| Crystal | Symmetry | Functional | Magnetic moment [μB/atom] |
|---|---|---|---|
| VCu$_{2}$Zn | I4/mmm, #139 | r2SCAN | 0.00 |
| Ta$_{4}$Ni$_{3}$PtB$_{4}$ | Pm, #6 | r2SCAN | 0.00 |
| Mn$_{7}$Se$_{8}$ | C2/m, #12 | PBEsol | 0.26 |
| TaNb$_{2}$C$_{3}$ | P6$_{3}$/mcm, #193 | r2SCAN | 0.00 |